We ran DD-RSH-CAM on AsSBr in P21/m and found that its theoretical bandgap is 2.1 eV. Experiment gives AsSBr (phase not stated) an optical gap of 2.67 eV (absorption edge).
We ran DFT (r2SCAN) on BaCa2P2 in P-3m1 (under uniaxial strain of +3% in the [11-20] direction, other dimensions fixed) (remark: without LO-TO splitting) and found that its maximum zone-center phonon frequency (no LO-TO splitting) is 236 cm^-1.
When HgGa4P4Te in R3m (-2.4% (0001) biaxial strain) is calculated with DFT (r2SCAN), the theoretical bandgap is 0.0 eV.
When HfTa3CN3 in P3m1 is calculated with DFT-PBEsol, the bulk modulus B is 332 GPa.
We ran PET-OMAD-S (machine-learned potential) on Y3AlN in Pm-3m (+0.8% (111) biaxial strain) and found that its energy relative to the unstrained structure is 1.648 meV per atom and its average in-plane stress (tensile positive) is 1.565 GPa.
When NbTi5C6 in P-3m1 (uniaxially strained by +1.5% along [0001]) is calculated with hybrid DFT (HSE06), the theoretical bandgap is 0.0 eV.
We ran HSE06+D3 on CO2 (carbon dioxide) in P4_2/mnm (at 4 GPa) and found that its lowest zone-center optical phonon frequency (negative if imaginary) is 134.1 cm^-1.
We ran DFT-PBEsol on Cs3RbLi2P2 in Pm (remark: without LO-TO splitting) and found that its maximum zone-center phonon frequency (no LO-TO splitting) is 501 cm^-1.